First-principles data

Q: What does GGA-PBEsol give for Cs2Ag4Cl4IBr (space group Pm)?
A: The distance from silver to the closest atom in its first coordination shell is 2.554 angstrom and the longest center-to-vertex distance in the Ag coordination polyhedron is 2.906 angstrom.

Task: estimate the GGA-PBE result for PdAg3Au2Sn2 (space group Pm).
Answer: distance from silver to the closest atom in its first coordination shell 2.905 angstrom and longest center-to-vertex distance in the Ag coordination polyhedron 3.075 angstrom

Q: What does GGA-PBE give for Ag2CuIn3Sn2 (space group Pm)?
A: The distance from silver to the closest atom in its first coordination shell is 2.814 angstrom and the longest center-to-vertex distance in the Ag coordination polyhedron is 3.284 angstrom.

Q: What does GGA-PBE give for monoclinic AgO?
A: The distance from silver to the closest atom in its first coordination shell is 2.053 angstrom and the longest center-to-vertex distance in the Ag coordination polyhedron is 2.132 angstrom.

Q: What does GGA-PBE give for Ag₂Cl₅Na₃ (space group C2/m)?
A: The distance from silver to the closest atom in its first coordination shell is 2.815 angstrom and the longest center-to-vertex distance in the Ag coordination polyhedron is 2.816 angstrom.

Task: estimate the GGA-PBEsol result for AgAsO₂ (space group C2).
Answer: distance from silver to the closest atom in its first coordination shell 2.287 angstrom and longest center-to-vertex distance in the Ag coordination polyhedron 2.586 angstrom

Task: estimate the GGA-PBE result for AgMo₅ (space group P2/m).
Answer: distance from silver to the closest atom in its first coordination shell 2.702 angstrom and longest center-to-vertex distance in the Ag coordination polyhedron 3.314 angstrom

Task: estimate the GGA-PBEsol result for AgP2 (space group P21/c).
Answer: distance from silver to the closest atom in its first coordination shell 2.458 angstrom and longest center-to-vertex distance in the Ag coordination polyhedron 2.786 angstrom

Q: What does GGA-PBE give for AgCoF₆K₂ (space group Fm3̄m) (remark: doubtful)?
A: The distance from silver to the closest atom in its first coordination shell is 2.326 angstrom and the longest center-to-vertex distance in the Ag coordination polyhedron is 2.326 angstrom.

Q: What does GGA-PBE give for AgCuS₂ (space group P2₁/c)?
A: The distance from silver to the closest atom in its first coordination shell is 2.457 angstrom and the longest center-to-vertex distance in the Ag coordination polyhedron is 2.531 angstrom.

Q: What does GGA-PBE give for β-Ag₂Te (space group P2₁/c)?
A: The distance from silver to the closest atom in its first coordination shell is 2.868 angstrom and the longest center-to-vertex distance in the Ag coordination polyhedron is 3.188 angstrom.